First-principles data

- ordered Ge0.25Si0.75 in P-4m2, #115: GW (G0W0@PBE) computed E_gap 0.8 eV
- D019 Ti3Sn in P6_3/mmc, #194: GGA-PBE theoretical density 6.042 g/cc, average nearest-neighbor distance 2.917 angstrom, lattice parameter a 5.914 angstrom, lattice parameter c 4.759 angstrom, ⟨dNN⟩ (Ti site, 12-fold coordination) 2.940 angstrom [measured: density 6 g/cm³, a = 5.92, c = 4.76 Å (D0_19)]
- trigonal Se in P3221: PBEsol+D3(BJ) hole conductivity effective mass (directional harmonic mean) 0.223 m0 [measured: hole mass 1.4 m_e (trigonal, density-of-states)]
- C1 Hf2 N2 Zr1 in C2, #5: SevenNet-0 (machine-learned potential) (remark: without LO-TO splitting) maximum zone-center phonon frequency (no LO-TO splitting) 612 cm⁻¹
- zinc-blende AlP in F-43m: GGA-PBE hole conductivity effective mass (directional harmonic mean) 0.346 m0
- Cd1 S2 Se2 Zn3 in P3m1, #156: GGA-PBE cell volume per atom 23 Å³ per atom
- ordered WSe1.5S0.5, 2D sheet: r2SCAN+rVV10 me* 0.35 m0
- N1 Zr1 in P6_3/mmc, #194, fixed NbN cell: AM05 average DOS within approximately ±0.2 eV of the Fermi level 0.292 states/eV per atom
- C2 V1 W1 Zr1 in R3m, #160: GGA-PBEsol average DOS within approximately ±0.2 eV of the Fermi level 0.333 states/eV per atom, intraband plasma frequency ωp (isotropic average) 4.157 eV, Drude ħω_p (ab-plane component) 4.164 eV, c-axis unscreened plasma energy 4.145 eV, bulk resistivity × MFP, directional mean 15.08 10⁻¹⁶ Ω m², ρ0λ within the basal plane 15.07 10⁻¹⁶ Ω m²
- Mn2 Se4 Zn1 in Fd-3m, #227, uniaxial strain ε = +1% along [001]: GGA-PBEsol cell volume per atom 20 Å³ per atom
- Ir5 Ni1 Ti4 in P4/mmm, #123: GGA-PBE (remark: doubtful) magnetic moment 0.0 μ_B/atom
- Pb1 S1, 2D sheet: GGA-PBEsol electron affinity χ 2.9 eV